Computed values

Calculations on Ta2Pd9Ag (P4/mmm, #123) with r²SCAN yield an absorption cross section per unit volume of a small sphere in water from 400 to 700 nm of 8.8 μm²/μm³ and an absorption cross section per unit volume of a small sphere in water from 700 to 1350 nm of 2.3 μm²/μm³. Calculations on Fe2ZnC (R3m, #160) with r²SCAN yield an absorption cross section per unit volume of a small sphere in water from 400 to 700 nm of 15 μm²/μm³ and an absorption cross section per unit volume of a small sphere in water from 700 to 1350 nm of 4.0 μm²/μm³. Calculations on Nb8Ni2PdSb4 (I-42m) with r²SCAN yield an absorption cross section per unit volume of a small sphere in water from 400 to 700 nm of 12 μm²/μm³ and an absorption cross section per unit volume of a small sphere in water from 700 to 1350 nm of 4.4 μm²/μm³. Calculations on CoGaAl2 (Cmcm, #63) with r²SCAN yield an absorption cross section per unit volume of a small sphere in water from 400 to 700 nm of 7.5 μm²/μm³ and an absorption cross section per unit volume of a small sphere in water from 700 to 1350 nm of 3.6 μm²/μm³. With r²SCAN, we obtain for SrCaPtZn (Amm2) an absorption cross section per unit volume of a small sphere in water from 400 to 700 nm of 28 μm²/μm³ and an absorption cross section per unit volume of a small sphere in water from 700 to 1350 nm of 8.7 μm²/μm³. Calculations on SrIn3Ga (I4mm, #107) with r²SCAN yield an absorption cross section per unit volume of a small sphere in water from 400 to 700 nm of 10 μm²/μm³ and an absorption cross section per unit volume of a small sphere in water from 700 to 1350 nm of 4.5 μm²/μm³. With r²SCAN, we obtain for Ca2MgAg3 (P-3m1, #164) an absorption cross section per unit volume of a small sphere in water from 400 to 700 nm of 45 μm²/μm³ and an absorption cross section per unit volume of a small sphere in water from 700 to 1350 nm of 2.3 μm²/μm³. With r²SCAN, we obtain for MgRh3B (Amm2) an absorption cross section per unit volume of a small sphere in water from 400 to 700 nm of 19 μm²/μm³ and an absorption cross section per unit volume of a small sphere in water from 700 to 1350 nm of 5.1 μm²/μm³. Calculations on Hf4InSiC2 (P-6m2, #187) with r²SCAN yield an absorption cross section per unit volume of a small sphere in water from 400 to 700 nm of 16 μm²/μm³ and an absorption cross section per unit volume of a small sphere in water from 700 to 1350 nm of 5.4 μm²/μm³. Calculations on La2CSe (R-3m, #166) with r²SCAN yield an absorption cross section per unit volume of a small sphere in water from 400 to 700 nm of 9.0 μm²/μm³ and an absorption cross section per unit volume of a small sphere in water from 700 to 1350 nm of 5.2 μm²/μm³. With r²SCAN, we obtain for SrLa3Ir (Imma, #74) an absorption cross section per unit volume of a small sphere in water from 400 to 700 nm of 22 μm²/μm³ and an absorption cross section per unit volume of a small sphere in water from 700 to 1350 nm of 6.6 μm²/μm³. With r²SCAN, we obtain for NiCuZn5 (P4/mmm, #123) an absorption cross section per unit volume of a small sphere in water from 400 to 700 nm of 19 μm²/μm³ and an absorption cross section per unit volume of a small sphere in water from 700 to 1350 nm of 2.0 μm²/μm³. Calculations on Ca3Cu2Si4 (C2/m) with r²SCAN yield an absorption cross section per unit volume of a small sphere in water from 400 to 700 nm of 15 μm²/μm³ and an absorption cross section per unit volume of a small sphere in water from 700 to 1350 nm of 8.2 μm²/μm³. With r²SCAN, we obtain for TbPt2Si2 (I4/mmm) an absorption cross section per unit volume of a small sphere in water from 400 to 700 nm of 23 μm²/μm³ and an absorption cross section per unit volume of a small sphere in water from 700 to 1350 nm of 5.8 μm²/μm³. With r²SCAN, we obtain for SrCaAgSi3 (Fmmm, #69) an absorption cross section per unit volume of a small sphere in water from 400 to 700 nm of 10 μm²/μm³ and an absorption cross section per unit volume of a small sphere in water from 700 to 1350 nm of 5.7 μm²/μm³. Calculations on Cu2Al5 (C2/c) with r²SCAN yield an absorption cross section per unit volume of a small sphere in water from 400 to 700 nm of 6.0 μm²/μm³ and an absorption cross section per unit volume of a small sphere in water from 700 to 1350 nm of 2.2 μm²/μm³. Calculations on HfZrNi (Fddd, #70) with r²SCAN yield an absorption cross section per unit volume of a small sphere in water from 400 to 700 nm of 16 μm²/μm³ and an absorption cross section per unit volume of a small sphere in water from 700 to 1350 nm of 3.7 μm²/μm³. With r²SCAN, we obtain for ZrTiAl4 (F-43m) an absorption cross section per unit volume of a small sphere in water from 400 to 700 nm of 12 μm²/μm³ and an absorption cross section per unit volume of a small sphere in water from 700 to 1350 nm of 3.6 μm²/μm³. With r²SCAN, we obtain for La2Ni3Ge5 (Ibam) an absorption cross section per unit volume of a small sphere in water from 400 to 700 nm of 15 μm²/μm³ and an absorption cross section per unit volume of a small sphere in water from 700 to 1350 nm of 6.1 μm²/μm³. Calculations on Nb2Ir9Cu (P4/mmm, #123) with r²SCAN yield an absorption cross section per unit volume of a small sphere in water from 400 to 700 nm of 7.4 μm²/μm³ and an absorption cross section per unit volume of a small sphere in water from 700 to 1350 nm of 3.3 μm²/μm³. With r²SCAN, we obtain for SrCa2In2Ge (Cmcm, #63) an absorption cross section per unit volume of a small sphere in water from 400 to 700 nm of 18 μm²/μm³ and an absorption cross section per unit volume of a small sphere in water from 700 to 1350 nm of 6.8 μm²/μm³. With r²SCAN, we obtain for Ba2YRhO6 (Fm-3m, #225) an absorption cross section per unit volume of a small sphere in water from 400 to 700 nm of 9.5 μm²/μm³ and an absorption cross section per unit volume of a small sphere in water from 700 to 1350 nm of 2.8 μm²/μm³. Calculations on HfNi5Ge (P4/mmm) with r²SCAN yield an absorption cross section per unit volume of a small sphere in water from 400 to 700 nm of 12 μm²/μm³ and an absorption cross section per unit volume of a small sphere in water from 700 to 1350 nm of 2.4 μm²/μm³. Calculations on Mg2Ni6C (Fm-3m, #225) with r²SCAN yield an absorption cross section per unit volume of a small sphere in water from 400 to 700 nm of 22 μm²/μm³ and an absorption cross section per unit volume of a small sphere in water from 700 to 1350 nm of 4.3 μm²/μm³. Calculations on BaLaTi2O6 (P4/mmm, #123) with r2SCAN+U yield an absorption cross section per unit volume of a small sphere in water from 400 to 700 nm of 2.1 μm²/μm³ and an absorption cross section per unit volume of a small sphere in water from 700 to 1350 nm of 14 μm²/μm³. With r²SCAN, we obtain for MgHfP2 (R-3m, #166) an absorption cross section per unit volume of a small sphere in water from 400 to 700 nm of 16 μm²/μm³ and an absorption cross section per unit volume of a small sphere in water from 700 to 1350 nm of 1.4 μm²/μm³. Calculations on Y3RhPd2 (P4/mmm, #123) with r²SCAN yield an absorption cross section per unit volume of a small sphere in water from 400 to 700 nm of 29 μm²/μm³ and an absorption cross section per unit volume of a small sphere in water from 700 to 1350 nm of 7.2 μm²/μm³. Calculations on MgGa (Cmcm, #63) with r²SCAN yield an absorption cross section per unit volume of a small sphere in water from 400 to 700 nm of 8.5 μm²/μm³ and an absorption cross section per unit volume of a small sphere in water from 700 to 1350 nm of 6.7 μm²/μm³. Calculations on ScPt2Ga2 (P21/m, #11) with r²SCAN yield an absorption cross section per unit volume of a small sphere in water from 400 to 700 nm of 13 μm²/μm³ and an absorption cross section per unit volume of a small sphere in water from 700 to 1350 nm of 6.3 μm²/μm³. With r²SCAN, we obtain for Ba2Mg4ZnIn3 (P-4m2, #115) an absorption cross section per unit volume of a small sphere in water from 400 to 700 nm of 20 μm²/μm³ and an absorption cross section per unit volume of a small sphere in water from 700 to 1350 nm of 7.7 μm²/μm³. Calculations on Y2MgRu3 (P63/mmc, #194) with r²SCAN yield an absorption cross section per unit volume of a small sphere in water from 400 to 700 nm of 13 μm²/μm³ and an absorption cross section per unit volume of a small sphere in water from 700 to 1350 nm of 3.9 μm²/μm³. Calculations on Ta4Co3 (P6/mmm, #191) with r²SCAN yield an absorption cross section per unit volume of a small sphere in water from 400 to 700 nm of 9.6 μm²/μm³ and an absorption cross section per unit volume of a small sphere in water from 700 to 1350 nm of 3.4 μm²/μm³.